Simulation summary

WMo3S8 in Imm2 by TPSS (remark: doubtful) → electron effective mass 0.57 mₑ
La2ScAlO6 in P4/mmm, on the lattice of La2LuAlO6 by DFT-r2SCAN → electron effective mass 0.65 mₑ
orthorhombic Ag₅PS₄Cl₂ in #38, under uniaxial strain of +1% in the [001] direction by PBE+D3 → electron effective mass 0.24 mₑ
tetragonal CdP₂ in #98 by DFT-PBEsol → electron effective mass 0.29 mₑ
h-BN, under uniaxial strain of +0.75% in the [11̄00] direction by DFT (LDA) → electron effective mass 0.53 mₑ
Ga2B2N3As in Pmm2, at 2 GPa by r2SCAN+rVV10 → electron effective mass 0.28 mₑ
orthorhombic Pb₂SSe in #38 by DFT (LDA) → electron effective mass 0.14 mₑ
tetragonal GePbO₂ in #99 by vdW-DF-cx → electron effective mass 0.24 mₑ
rhombohedral ScY₂AlO₆ in #146, fixed ScIn₂AlO₆ cell by DFT-PBEsol → electron effective mass 1.57 mₑ
monoclinic PbGeSi₂O₈ in #5 by DFT-PBEsol → electron effective mass 0.75 mₑ
orthorhombic Sn₉Si₃O₁₆ in #21, -3% equibiaxial strain in (001) by r2SCAN+rVV10 (remark: doubtful) → electron effective mass 0.46 mₑ
orthorhombic Pb₂HfSnO₆ in #25 by DFT-r2SCAN → electron effective mass 0.35 mₑ
HfZrTi2O8 in Pm, +3% shear strain between [100] and [010] by DFT-PBE (remark: doubtful: the differences between the cells may be largely numerical noise or rounding) → electron effective mass 1.70 mₑ
GeSi5C6 in P3m1, -1.5% uniaxial strain along [11-20] by GFN1-xTB (tight binding) → electron effective mass 0.66 mₑ
chalcopyrite AgAlTe₂, +0.75% equibiaxial strain in (001) by PBE+D3(BJ) → electron effective mass 0.12 mₑ
monoclinic K₂SnBr₆ in #14 by vdW-DF-C09 → electron effective mass 0.63 mₑ
SrZrO3 in Pm-3m, on the lattice of SrTiO3 by optB88-vdW → electron effective mass 0.43 mₑ
trigonal AlB₂N₂P in #156 by DFT-r2SCAN → electron effective mass 0.40 mₑ
Pb4As2S5Te2 in R-3m by rev-vdW-DF2 (remark: doubtful: the gap is so narrow that the bands may be inverted) → electron effective mass 0.12 mₑ
α-Fe2O3 in R-3c, +1.5% biaxial strain in the (0001) plane by DFT-PBE (remark: doubtful: the run may have ended in a false, metastable or unconverged electronic or spin state) → electron effective mass 3.03 mₑ
orthorhombic KYSn₂O₆ in #38 by DFT-r2SCAN → electron effective mass 0.25 mₑ
monoclinic Cd₃HgS₂Se₂ in #8 by DFT-r2SCAN → electron effective mass 0.08 mₑ
tetragonal Mg₂HfSnO₆ in #123 by DFT-PBE → electron effective mass 0.24 mₑ
HfGeO4 in Pmmn by DFT-PBEsol → electron effective mass 0.27 mₑ